r2SCAN+rVV10 gives SnGe$_3$O$_6$ (space group R3) (pressurized to 1.5 GPa) a volumetric strain of -4.106 %. HSE06 predicts that AlBaF$_6$ (space group Fm-3m) has a lowest zone-center optical phonon frequency (negative if imaginary) of 18.90 cm-1. PBEsol predicts that ZnCl$_2$ (space group I-42d) has a static ε$_r$ of 5.2. PBEsol predicts that Al$_2$GaScN$_4$ (space group P-42m) (+0.5% isotropic strain within the (001) plane) has an E(ε) − E(0) of 0.336 meV atom⁻¹ and a half-trace of the in-plane stress tensor (compression negative) of 0.966 GPa. LAK predicts that Sn$_2$Be$_2$P$_3$Sb (space group C2) has an electron effective mass m* of 0.35 m_e. r2SCAN predicts that LiZr$_5$ (space group P4/mmm) has an average volume per atom of 22.5 A^3/atom. MS0 predicts that RhPt$_3$ (space group Pm-3m) (pressurized to 2 GPa) (remark: doubtful) has an avg. Fermi velocity v$_F$ of 3.419 10⁵ m/s. PBEsol predicts that Al$_3$CuFe$_2$ (space group P4/mmm) ([110] axis strained uniaxially by +0.75%) has an average volume per atom of 11.9 A^3/atom. LDA predicts that Mo$_4$WNb$_3$ (space group P4/mmm) has a N(E) within ~0.2 eV of E$_F$ of 0.537 states/eV per atom. PET-MAD-S 1.6 (machine-learned potential) gives Rb$_4$IBr$_3$F$_4$ (space group Amm2) a bulk elastic modulus of 22 GPa. HSE06 gives NbMo3Al4 (space group Pm) a N(E) within ~0.2 eV of E$_F$ of 0.330 states/eV per atom. rVV10 predicts that MoV$_3$Se$_2$Te$_6$ (space group P3m1) has a maximum site-projected spin moment of 1.181 Bohr magnetons.